{"compound": "chalcopyrite copper aluminum disulfide", "space_group": "No. 122", "system": "selenium incorporated on the aluminum sublattice (SeAl), 1 out of 8", "method": "PET-OMat-S (machine-learned potential)", "substitution energy [eV]": 4.33}
{"compound": "ordered Ge0.375Si0.625", "space_group": "No. 115", "system": "aluminum incorporated on the silicon sublattice (AlSi) (next to 2 Ge and 2 Si), 1 out of 20", "method": "DFT (LDA)", "remark": "doubtful: it includes the strain energy of another functional's geometry", "substitution energy [eV]": 0.61}